Computed values

DFT-r2SCAN gives a Zn atom (bonded to 4 O at 1.92 to 1.99 Å) in amorphous In-Ga-Zn-O (In:Ga:Zn = 5:1:6) (defect-free quenched configuration #5) (remark: such values missed their lab check; a learned potential made the glass) a quadrupole coupling C_Q of ⁶⁷Zn of 20.5 MHz and a field-gradient asymmetry η of 0.60. HSE06 on r²SCAN geometries predicts that a Zn atom (bonded to 4 O; 2.57 Å from the defect) at an O vacancy holding two H (charge +2; as one H on metal and a hydroxyl; the missing O was bonded to 2 In, 1 Ga and 1 Zn; nearest metals In at 2.2 Å, Zn at 2.2 Å, In at 2.3 Å, Ga at 2.3 Å and In at 3.4 Å) in amorphous In-Ga-Zn oxide (In:Ga:Zn = 5:1:3) (remark: such values missed their lab check; a learned potential made the glass) has a quadrupole coupling C_Q of ⁶⁷Zn of -14.5 MHz. HSE06 on r²SCAN geometries gives a Zn atom (bonded to 4 O; 3.97 Å from the defect) at interstitial H (charge +1; as a hydroxyl; nearest metals Zn at 2.5 Å, Zn at 2.5 Å, Zn at 2.6 Å, Ga at 3.1 Å and In at 3.6 Å) in amorphous In-Ga-Zn-O (In:Ga:Zn = 1:3:6) (remark: such values missed their lab check; a learned potential made the glass; includes a lasting rearrangement of the glass) a quadrupole coupling C_Q of ⁶⁷Zn of 25.2 MHz. HSE06 on r²SCAN geometries predicts that a Zn atom (bonded to 3 O and 1 H; to 4 O without the defect; 2.05 Å from the defect) at an O vacancy holding two H (charge +2; as one H on metal and a hydroxyl; the missing O was bonded to 1 Ga and 2 Zn; nearest metals Ga at 1.7 Å, Zn at 2.1 Å, Zn at 2.1 Å, Zn at 2.9 Å and Zn at 3.8 Å) in amorphous Ga-Zn-O with Ga:Zn = 1:1 (remark: such values missed their lab check; a learned potential made the glass) has a quadrupole coupling C_Q of ⁶⁷Zn of -33.2 MHz. LAK on r²SCAN geometries predicts that a Zn atom (bonded to 4 O; to 5 O without the defect; 2.46 Å from the defect) at an O vacancy holding two H (charge +2; as one H on metal and a hydroxyl; the missing O was bonded to 2 Ga and 2 Zn; nearest metals Ga at 1.7 Å, Ga at 2.3 Å, Zn at 2.4 Å, Zn at 2.5 Å and Ga at 3.5 Å) in amorphous Ga-Zn-O with Ga:Zn = 2:1 (remark: such values missed their lab check; a learned potential made the glass) has a quadrupole coupling C_Q of ⁶⁷Zn of 13.7 MHz. HSE06 on r²SCAN geometries gives a Zn atom (bonded to 4 O at 1.99 to 2.06 Å) in amorphous In-Ga-Zn oxide (In:Ga:Zn = 2:1:3) (defect-free, quenched sample 5) (remark: such values missed their lab check; a learned potential made the glass) a quadrupole coupling C_Q of ⁶⁷Zn of 5.3 MHz. LAK on r²SCAN geometries gives a Zn atom (bonded to 4 O; 3.95 Å from the defect) at interstitial H (charge +1; as a hydroxyl; nearest metals Zn at 2.5 Å, Zn at 2.6 Å, Zn at 2.6 Å, In at 2.6 Å and In at 2.8 Å) in amorphous In-Zn-O with In:Zn = 1:1 (remark: such values missed their lab check; a learned potential made the glass; the sign means little, as η is near 1) a quadrupole coupling C_Q of ⁶⁷Zn of 23.7 MHz. LAK on r²SCAN geometries predicts that a Zn atom (with a share of the trapped electrons; neighbours O at 1.89, 2.03 and 2.28 Å; nearest metal Zn at 2.47 Å; 3.88 Å from the defect) at interstitial H (charge -1; as a hydroxyl; nearest metals Zn at 2.4 Å, Zn at 2.4 Å, Zn at 2.7 Å, Zn at 2.9 Å and Ga at 3.3 Å) in amorphous Ga-Zn-O with Ga:Zn = 1:2 (remark: such values missed their lab check; a learned potential made the glass; metals trap two of the electrons, and in HSE06 such forms are almost never as stable as charge +1; includes a lasting rearrangement of the glass) has a quadrupole coupling C_Q of ⁶⁷Zn of 33.6 MHz and a field-gradient asymmetry η of 0.60. DFT-r2SCAN gives a Zn atom (bonded to 4 O; 2.97 Å from the defect) at interstitial H (charge -1; as H on metal; nearest metals In at 1.8 Å, In at 2.1 Å, In at 2.4 Å, Zn at 3.0 Å and Zn at 3.1 Å) in amorphous In-Zn oxide (In:Zn = 2:1) (remark: such values missed their lab check; a learned potential made the glass; usually not the lowest form at this charge) a quadrupole coupling C_Q of ⁶⁷Zn of 27.5 MHz and a field-gradient asymmetry η of 0.27. DFT-r2SCAN predicts that a Zn atom (bonded to 4 O at 1.93 to 2.03 Å) (the lower in coupling of 2 such) in amorphous Ga-Zn-O with Ga:Zn = 1:5 (defect-free quenched configuration #3) (remark: such values missed their lab check; a learned potential made the glass) has a quadrupole coupling C_Q of ⁶⁷Zn of -17.5 MHz and a field-gradient asymmetry η of 0.76. HSE06 on r²SCAN geometries gives a Zn atom (bonded to 4 O; 3.61 Å from the defect) at an O vacancy holding one H (charge -1; as H on metal; the missing O was bonded to 1 In and 3 Zn; nearest metals Zn at 1.9 Å, Zn at 2.0 Å, Zn at 2.1 Å, In at 2.2 Å and Zn at 3.1 Å) in amorphous In-Zn oxide (In:Zn = 1:3) (remark: such values missed their lab check; a learned potential made the glass; it may ionize in a larger cell; metals trap two of the electrons, and in HSE06 such forms are almost never as stable as charge +1) a quadrupole coupling C_Q of ⁶⁷Zn of -17.6 MHz. HSE06 on r²SCAN geometries predicts that a Zn atom (bonded to 4 O; 2.57 Å from the defect) at interstitial H (charge +1; as a hydroxyl; nearest metals Zn at 2.4 Å, Ga at 2.4 Å, Zn at 2.6 Å, In at 2.7 Å and Ga at 2.8 Å) in amorphous In-Ga-Zn oxide (In:Ga:Zn = 1:1:4) (remark: such values missed their lab check; a learned potential made the glass; includes a lasting rearrangement of the glass) has a quadrupole coupling C_Q of ⁶⁷Zn of -31.4 MHz. LAK on r²SCAN geometries gives a Zn atom (bonded to 5 O; 3.98 Å from the defect) at an O vacancy (charge 0; the missing O was bonded to 2 In, 1 Ga and 1 Zn; nearest metals Zn at 1.6 Å, Ga at 1.7 Å, In at 2.4 Å, In at 2.6 Å and In at 3.5 Å) in amorphous In-Ga-Zn-O (In:Ga:Zn = 2:3:1) (remark: such values missed their lab check; a learned potential made the glass) a quadrupole coupling C_Q of ⁶⁷Zn of 38.2 MHz. HSE06 on r²SCAN geometries predicts that a Zn atom (bonded to 4 O; 3.68 Å from the defect) at an O vacancy (charge 0; the missing O was bonded to 1 In and 3 Zn; nearest metals Zn at 1.5 Å, Zn at 1.7 Å, Zn at 1.8 Å, In at 2.8 Å and In at 2.9 Å) in amorphous In-Zn oxide (In:Zn = 1:2) (remark: such values missed their lab check; a learned potential made the glass) has a quadrupole coupling C_Q of ⁶⁷Zn of 14.8 MHz. LAK on r²SCAN geometries predicts that a Zn atom (bonded to 3 O; to 4 O without the defect; 3.47 Å from the defect) at an O vacancy (charge 0; the missing O was bonded to 2 In and 1 Ga; nearest metals In at 1.4 Å, Ga at 1.8 Å, In at 2.9 Å, In at 3.3 Å and Zn at 3.5 Å) in amorphous In-Ga-Zn oxide (In:Ga:Zn = 3:1:1) (remark: such values missed their lab check; a learned potential made the glass; includes a lasting rearrangement of the glass) has a quadrupole coupling C_Q of ⁶⁷Zn of 46.3 MHz. LAK on r²SCAN geometries predicts that a Zn atom (neighbours O at 1.95, 1.98 and 1.99 Å; H at 1.61 Å; nearest metal Zn at 2.82 Å; 1.61 Å from the defect) at interstitial H (charge -1; as H on metal; nearest metals Zn at 1.6 Å, Zn at 1.7 Å, Zn at 2.4 Å, Zn at 2.5 Å and In at 3.1 Å) in amorphous In-Zn-O with In:Zn = 1:5 (remark: such values missed their lab check; a learned potential made the glass; usually not the lowest form at this charge) has a quadrupole coupling C_Q of ⁶⁷Zn of -8.5 MHz and a field-gradient asymmetry η of 0.42.